Crystal & System & Theory & Remark & Result \\
\hline
clean amorphous InGaZnO4 surface & surface Zn atom (bonded to 3 O, and to C of the adsorbate; 1.7 Å below the adsorbate-free surface's top heavy atom) beside reacted MgCp2 (split into C5H5Mg (on O and Zn) and C5H5 (on In)), surface coverage 0.86 nm⁻² & r2SCAN ΔSCF on r2SCAN+rVV10 geometries & its lab check passed, but had no case like this; one small patch, and a learned potential made the glass; other products may be lower & core-level Zn 2p3/2 binding-energy shift (relative to the substrate's own line) 0.35 eV; initial-state part of the Zn 2p3/2 shift (relative to the substrate's own line) 0.61 eV; final-state (screening) part of the Zn 2p3/2 shift (relative to the substrate's own line) -0.26 eV \\
hydroxylated wurtzite ZnO(0001), with 5.6 bridging OH per nm² & surface Zn atom (bonded to 3 O, and to O of the adsorbate; 1.3 Å below the adsorbate-free surface's top heavy atom; Zn-O 1.96 to 1.98 Å, Zn-adsorbate O 2.06 Å) beside intact adsorbed acetic acid, coverage 0.92 per nm² & HSE06 ΔSCF on r2SCAN+rVV10 geometries & the slab has an unscreened polarization field; the slab's own field lowers the top's lines by roughly 0.2 eV against the substrate's; at best metastable, as a reacted form is lower; a bond of the surface opens & core-level Zn 2p3/2 binding-energy shift (relative to the substrate's own line) 0.45 eV \\